* the reaction Rh(EtCp)(chd)* → Rh(cyclo[C(CHCH3)CHCHCHCH])(chd)* + H* on Rh(211), chd: 1,3-cyclohexadiene: harmonic transition-state theory on RPBE//rev-vdW-DF2 (remark: an adsorbate's ring lies on the surface, and has nearly left its metal) log10(k_1/s⁻¹), forward step, T = 200 °C 5.2, log10(k_1/s⁻¹), forward step, T = 300 °C 6.6, log10(k_1/s⁻¹), forward step, T = 400 °C 7.6, 300 °C reverse rate constant per site at unit coverages, log10(k/s⁻¹) -4.6
* reaction Ni(tmeda)(C2H5)Cl* → Ni(tmeda)(C2H4)Cl* + H* on Al-terminated NiAl(100), tmeda: tetramethylethylenediamine: harmonic transition-state theory on RPBE//rev-vdW-DF2 (remark: a bond is so stretched that an adsorbate may be little more than its pieces; a pose with a barely broken bond is lower; the path may rise further; only an estimate, as no saddle converged) log10(k_1/s⁻¹), forward step, T = 200 °C 13.0, log10(k_1/s⁻¹), forward step, T = 300 °C 13.1, log10(k_1/s⁻¹), forward step, T = 400 °C 13.1
* the reaction Al(CH3CH(CH2)CH3)3I* + Cu* → Al(CH3CH(CH2)CH3)2I* + Cu(CH3CH(CH2)CH3)* on Al/Cu-terminated η2-CuAl(001) (axes b < c < a): harmonic transition-state theory on RPBE//rev-vdW-DF2 (remark: DFT didn't follow the whole path) log10 of the forward rate constant in site⁻¹ s⁻¹ at 200 °C and unit coverages 4.8, log10 of the forward rate constant in site⁻¹ s⁻¹ at 300 °C and unit coverages 6.2, log10 of the forward rate constant in site⁻¹ s⁻¹ at 400 °C and unit coverages 7.1, 300 °C reverse rate constant per site at unit coverages, log10(k/s⁻¹) 0.5
* SiH2I2* → SiH2I* + I* on CoSi(100) (Co/Si-terminated) with 0.6 nm⁻² of preadsorbed 1,4-diisopropyl-1,4-diazabutadiene, 1.56 nm² cell, iPr-dad: 1,4-diisopropyl-1,4-diazabutadiene: harmonic transition-state theory on rev-vdW-DF2 (remark: this method missed its lab check on clean surfaces' barriers; an adsorbed state may be short-lived; it may split as it lands) log10(k_1/s⁻¹), forward step, T = 200 °C 11.9, log10(k_1/s⁻¹), forward step, T = 300 °C 12.1, log10(k_1/s⁻¹), forward step, T = 400 °C 12.2
* the reaction Ir(C2H4)2(Cp)* → Ir(C2H4)2* + (Cp)* on Ir(211) precovered with 7.7 O per nm², 1.82 nm² cell: harmonic transition-state theory on r2SCAN+rVV10//rev-vdW-DF2 (remark: the same calculation in rev-vdW-DF2 missed its lab check on clean surfaces' barriers; the barrier may be too high, as the path starts above the reactants' lowest state; a lower path may have been missed; DFT didn't follow the whole path; may be too fast, as any rise to the separated fragments isn't counted) log10(k_1/s⁻¹), forward step, T = 200 °C -0.9, log10(k_1/s⁻¹), forward step, T = 300 °C 1.4, log10(k_1/s⁻¹), forward step, T = 400 °C 3.0
* H* transfer to an acac ligand of Mo(acac)2* giving Mo(acac)* + Hacac* on Mo(111), Hacac: acetylacetone (enol), acac: acetylacetonate: harmonic transition-state theory on rev-vdW-DF2 (remark: this method missed its lab check on barriers; a much lower path may exist; only an estimate, as no saddle converged) log10 of the forward rate constant in site⁻¹ s⁻¹ at 200 °C and unit coverages -32.0, log10 of the forward rate constant in site⁻¹ s⁻¹ at 300 °C and unit coverages -24.2, log10 of the forward rate constant in site⁻¹ s⁻¹ at 400 °C and unit coverages -18.7, 300 °C reverse rate constant per site at unit coverages, log10(k/s⁻¹) -15.3
* reaction Ti(CH3CH(CH3)O)4* → Ti(CH3CH(CH3)O)3(CH3C(CH3)O)* + H* on Si-terminated C54-TiSi2(111) precovered with 3.3 N(CH3)2 per nm², 1.82 nm² cell: harmonic transition-state theory on rev-vdW-DF2 (remark: this method missed its lab check on clean surfaces' barriers; may be too fast, as any rise to the separated fragments isn't counted) log10(k_1/s⁻¹), forward step, T = 200 °C -3.3, log10(k_1/s⁻¹), forward step, T = 300 °C -0.3, log10(k_1/s⁻¹), forward step, T = 400 °C 1.8, log10 of the reactive sticking coefficient at 300 °C, neglecting site blocking by the layer -11.9
* surface reaction Hf(NH2)Br2_ads → HfBr2_ads + NH2_ads at the Hf/N-terminated (100) surface of HfN: harmonic transition-state theory on optB88-vdW//rev-vdW-DF2 (remark: the same calculation in rev-vdW-DF2 missed its lab check on barriers) log10(k_1/s⁻¹), forward step, T = 200 °C 2.8, log10(k_1/s⁻¹), forward step, T = 300 °C 4.6, log10(k_1/s⁻¹), forward step, T = 400 °C 5.8, 300 °C reverse rate constant per site at unit coverages, log10(k/s⁻¹) 9.1
* the reaction SiHCl3* → SiHCl2* + Cl* on Ru/Si-terminated CsCl-type RuSi(110) precovered with 6.2 CO per nm², 0.97 nm² cell: harmonic transition-state theory on RPBE//rev-vdW-DF2 (remark: DFT didn't follow the whole path; the reactant is unbound in this method, so this means little) log10(k_1/s⁻¹), forward step, T = 200 °C -10.9, log10(k_1/s⁻¹), forward step, T = 300 °C -7.0, log10(k_1/s⁻¹), forward step, T = 400 °C -4.3
* surface reaction SiClN(CH3)2(ads) → SiN(CH3)2(ads) + Cl(ads) on ScSi(010) with mixed Sc/Si termination (c < a < b): harmonic transition-state theory on optB88-vdW//rev-vdW-DF2 (remark: the same calculation in rev-vdW-DF2 missed its lab check on barriers; the saddle is mainly another motion than the bond's breaking) log10(k_1/s⁻¹), forward step, T = 200 °C 12.0, log10(k_1/s⁻¹), forward step, T = 300 °C 12.0, log10(k_1/s⁻¹), forward step, T = 400 °C 12.0, 300 °C reverse rate constant per site at unit coverages, log10(k/s⁻¹) -2.0
* surface reaction Al(C2H5)3F(ads) + RuF4(ads) → Al(C2H5)2F(ads) + Ru(C2H5)F4(ads) on Al/Ru-terminated RuAl(110): harmonic transition-state theory on optB88-vdW//rev-vdW-DF2 (remark: the same calculation in rev-vdW-DF2 missed its lab check on barriers; a bond is so stretched that an adsorbate may be little more than its pieces; the barrier may be far too high, as the path may not begin at the reactant's lowest pose; the path's real top is probably higher; only an estimate, as no saddle converged; further bonds break past the saddle) log10 of the forward rate constant in site⁻¹ s⁻¹ at 200 °C and unit coverages -5.9, log10 of the forward rate constant in site⁻¹ s⁻¹ at 300 °C and unit coverages -2.5, log10 of the forward rate constant in site⁻¹ s⁻¹ at 400 °C and unit coverages 0.0
* the reaction HfCp2Cl2* + SiCl3* → HfCp2Cl* + SiCl4* on Si-terminated HfSi(210) (axes b < c < a): harmonic transition-state theory on RPBE//rev-vdW-DF2 (remark: only an estimate, as no saddle converged; further bonds break past the saddle) log10 of the forward rate constant in site⁻¹ s⁻¹ at 200 °C and unit coverages -9.9, log10 of the forward rate constant in site⁻¹ s⁻¹ at 300 °C and unit coverages -5.8, log10 of the forward rate constant in site⁻¹ s⁻¹ at 400 °C and unit coverages -2.9
* Al(acac)(CH3)2* → Al(CH3)2* + acac* on Co(0001), acac: acetylacetonate: harmonic transition-state theory on rev-vdW-DF2 (remark: this method missed its lab check on barriers; a lower path, on which other bonds change too, may exist; only an estimate, as no saddle converged; further bonds break past the saddle) log10(k_1/s⁻¹), forward step, T = 200 °C 0.4, log10(k_1/s⁻¹), forward step, T = 300 °C 2.5, log10(k_1/s⁻¹), forward step, T = 400 °C 4.0, 300 °C reverse rate constant per site at unit coverages, log10(k/s⁻¹) 7.4, log10 of the reactive sticking probability at 300 °C -6.4
* reaction SiH3CH3* → CH3* + SiH3* on Si-terminated PtSi(011) (axes b < a < c) precovered with 3.8 CH3 per nm², 1.58 nm² cell: harmonic transition-state theory on optB88-vdW//rev-vdW-DF2 (remark: the same calculation in rev-vdW-DF2 missed its lab check on clean surfaces' barriers) log10(k_1/s⁻¹), forward step, T = 200 °C -3.2, log10(k_1/s⁻¹), forward step, T = 300 °C -0.6, log10(k_1/s⁻¹), forward step, T = 400 °C 1.1, 300 °C reverse rate constant per site at unit coverages, log10(k/s⁻¹) -10.2, log10 of the reactive sticking coefficient at 300 °C, neglecting site blocking by the layer -12.0
* process *cyclo-C5H5 → *CHCHCHCHCH on the Cu(111) facet: harmonic transition-state theory on r2SCAN+rVV10//rev-vdW-DF2 (remark: the same calculation in rev-vdW-DF2 missed its lab check on barriers) log10(k_1/s⁻¹), forward step, T = 200 °C -6.7, log10(k_1/s⁻¹), forward step, T = 300 °C -3.4, log10(k_1/s⁻¹), forward step, T = 400 °C -1.1, log10(k_−1/s⁻¹), reverse step, T = 300 °C 8.2
* the reaction IrF6* → IrF5* + F* on Si-terminated IrSi(011) (axes b < a < c) precovered with 7.6 I per nm², 1.57 nm² cell: harmonic transition-state theory on r2SCAN+rVV10//rev-vdW-DF2 (remark: the same calculation in rev-vdW-DF2 missed its lab check on clean surfaces' barriers; the layer rearranges into a higher form than its reference, and a lower one may exist; may be too fast, as any rise to the separated fragments isn't counted) log10(k_1/s⁻¹), forward step, T = 200 °C 10.2, log10(k_1/s⁻¹), forward step, T = 300 °C 10.6, log10(k_1/s⁻¹), forward step, T = 400 °C 10.9
* elementary step Co(CH3N(CH3)CH2CHN(CH3)CH3)(ads) → Co(ads) + CH3N(CH3)CH2CHN(CH3)CH3(ads) on the mixed Co/Si-terminated CoSi2(110) surface: harmonic transition-state theory on rev-vdW-DF2 (remark: this method missed its lab check on barriers) log10(k_1/s⁻¹), forward step, T = 200 °C 10.5, log10(k_1/s⁻¹), forward step, T = 300 °C 11.0, log10(k_1/s⁻¹), forward step, T = 400 °C 11.3, 300 °C reverse rate constant per site at unit coverages, log10(k/s⁻¹) 6.2
* elementary step AlI3* → AlI2* + I* on the Al termination of Al3Ti(110) at 10.0 nm⁻² Cl precoverage, 1.4 nm² cell: harmonic transition-state theory on RPBE//rev-vdW-DF2 (remark: the surface itself rearranges; the layer has a lower arrangement that the search missed; may include a further rebuilding of the surface; may be too fast, as any rise to the separated fragments isn't counted; the reactant is unbound in this method, so this means little) log10(k_1/s⁻¹), forward step, T = 200 °C -2.3, log10(k_1/s⁻¹), forward step, T = 300 °C 0.3, log10(k_1/s⁻¹), forward step, T = 400 °C 2.1
* Ni(CH3)Cl* → NiCl* + CH3* on Al-terminated Ni2Al3(10-11): harmonic transition-state theory on r2SCAN+rVV10//rev-vdW-DF2 (remark: the same calculation in rev-vdW-DF2 missed its lab check on barriers; the saddle has no imaginary mode on a rigid slab) log10(k_1/s⁻¹), forward step, T = 200 °C 9.1, log10(k_1/s⁻¹), forward step, T = 300 °C 9.7, log10(k_1/s⁻¹), forward step, T = 400 °C 10.1, 300 °C reverse rate constant per site at unit coverages, log10(k/s⁻¹) 6.9
* adsorbed CH2C(CH)N → adsorbed CH2CCH + adsorbed N on θ-CuAl2(101) with Al/Cu termination: harmonic transition-state theory on optB88-vdW//rev-vdW-DF2 (remark: the same calculation in rev-vdW-DF2 missed its lab check on barriers; the surface itself rearranges) log10(k_1/s⁻¹), forward step, T = 200 °C 4.8, log10(k_1/s⁻¹), forward step, T = 300 °C 6.5, log10(k_1/s⁻¹), forward step, T = 400 °C 7.6, 300 °C reverse rate constant per site at unit coverages, log10(k/s⁻¹) 4.2
* SiH2I2* dissociation to SiHI2* + H* over Si-precovered, Si-terminated NbSi2(10-12) (13.7 adatoms/nm²), 1.53 nm² cell: harmonic transition-state theory on RPBE//rev-vdW-DF2 (remark: the layer has a lower arrangement that the search missed; the reactant is unbound in this method, so this means little) log10(k_1/s⁻¹), forward step, T = 200 °C 6.5, log10(k_1/s⁻¹), forward step, T = 300 °C 7.5, log10(k_1/s⁻¹), forward step, T = 400 °C 8.2
* the reaction Ta((CH3)3CN)(N(CH3)2)2N* + H* → Ta((CH3)3CN)(N(CH3)2)N* + HN(CH3)2* on N-terminated ε-TaN(10-11): harmonic transition-state theory on RPBE//rev-vdW-DF2 log10 of the forward rate constant in site⁻¹ s⁻¹ at 200 °C and unit coverages -11.9, log10 of the forward rate constant in site⁻¹ s⁻¹ at 300 °C and unit coverages -7.7, log10 of the forward rate constant in site⁻¹ s⁻¹ at 400 °C and unit coverages -4.8, 300 °C reverse rate constant per site at unit coverages, log10(k/s⁻¹) -6.1
* reaction CpH* → (Cp)* + H* on Ni-terminated δ-Ni2Si(100) (axes b < a < c) precovered with 15.3 Si per nm², 1.05 nm² cell: harmonic transition-state theory on r2SCAN+rVV10//rev-vdW-DF2 (remark: the same calculation in rev-vdW-DF2 missed its lab check on clean surfaces' barriers) log10(k_1/s⁻¹), forward step, T = 200 °C 1.5, log10(k_1/s⁻¹), forward step, T = 300 °C 3.7, log10(k_1/s⁻¹), forward step, T = 400 °C 5.3, log10 of the reactive sticking probability at 300 °C -1.7
* AlHBr2* dissociation to AlHBr* + Br* on the (110) face of Al-terminated D0₂₃ (ZrAl3-type) ZrAl3: harmonic transition-state theory on rev-vdW-DF2 (remark: this method missed its lab check on barriers) log10(k_1/s⁻¹), forward step, T = 200 °C 10.0, log10(k_1/s⁻¹), forward step, T = 300 °C 10.4, log10(k_1/s⁻¹), forward step, T = 400 °C 10.8, 300 °C reverse rate constant per site at unit coverages, log10(k/s⁻¹) 11.4, log10 of the reactive sticking probability at 300 °C 0.0
* reaction Ru(EtCp)(dmpd)* + O* → Ru(CH3C(CH2)CHC(CH2)CH2)(EtCp)* + OH* on Ru(10-15), dmpd: 2,4-dimethylpentadienyl: harmonic transition-state theory on r2SCAN+rVV10//rev-vdW-DF2 (remark: the same calculation in rev-vdW-DF2 missed its lab check on barriers; the barrier may be far too high, as the path may not begin at the reactant's lowest pose) log10 of the forward rate constant in site⁻¹ s⁻¹ at 200 °C and unit coverages -4.8, log10 of the forward rate constant in site⁻¹ s⁻¹ at 300 °C and unit coverages -2.0, log10 of the forward rate constant in site⁻¹ s⁻¹ at 400 °C and unit coverages 0.1
* reaction Pt(Cp)* + O* → Pt* + cyclo[CH(O)CHCHCHCH]* on Pt(111): harmonic transition-state theory on rev-vdW-DF2 (remark: this method missed its lab check on barriers; the saddle is only one stage's, and another may be higher; a much lower path may exist; DFT didn't follow the whole path) log10 of the forward rate constant in site⁻¹ s⁻¹ at 200 °C and unit coverages -3.2, log10 of the forward rate constant in site⁻¹ s⁻¹ at 300 °C and unit coverages -0.6, log10 of the forward rate constant in site⁻¹ s⁻¹ at 400 °C and unit coverages 1.2, 300 °C reverse rate constant per site at unit coverages, log10(k/s⁻¹) 3.4
* WCl3* → WCl2* + Cl* on W(110): harmonic transition-state theory on rev-vdW-DF2 (remark: this method missed its lab check on barriers; the saddle is mainly another motion than the bond's breaking) log10(k_1/s⁻¹), forward step, T = 200 °C 8.5, log10(k_1/s⁻¹), forward step, T = 300 °C 9.3, log10(k_1/s⁻¹), forward step, T = 400 °C 9.8, 300 °C reverse rate constant per site at unit coverages, log10(k/s⁻¹) 1.6
* reaction OH* → H* + O* on Al/Rh-terminated RhAl(110) precovered with 5.9 Al(CH3) per nm², 1.01 nm² cell: harmonic transition-state theory on rev-vdW-DF2 (remark: this method missed its lab check on clean surfaces' barriers; the surface itself rearranges; the layer rearranges into a higher form than its reference, and a lower one may exist; only an estimate, as no saddle converged) log10(k_1/s⁻¹), forward step, T = 200 °C -3.1, log10(k_1/s⁻¹), forward step, T = 300 °C -0.3, log10(k_1/s⁻¹), forward step, T = 400 °C 1.6
* SiI3N(CH3)2* → N(CH3)2* + SiI3* on Si-terminated Mo5Si3(110): harmonic transition-state theory on RPBE//rev-vdW-DF2 (remark: the path may rise further; only an estimate, as no saddle converged; the reactant is unbound in this method, so this means little) log10(k_1/s⁻¹), forward step, T = 200 °C 10.7, log10(k_1/s⁻¹), forward step, T = 300 °C 10.9, log10(k_1/s⁻¹), forward step, T = 400 °C 11.1
* CH4* ⟶ CH3* + H* on a 5.2 nm⁻² CH3-precovered, Si-terminated NiSi2(111) surface, 1.15 nm² cell: harmonic transition-state theory on rev-vdW-DF2 (remark: this method missed its lab check on clean surfaces' barriers) log10(k_1/s⁻¹), forward step, T = 200 °C -7.0, log10(k_1/s⁻¹), forward step, T = 300 °C -4.1, log10(k_1/s⁻¹), forward step, T = 400 °C -2.0, 300 °C reverse rate constant per site at unit coverages, log10(k/s⁻¹) -2.3, log10 of the reactive sticking coefficient at 300 °C, neglecting site blocking by the layer -15.3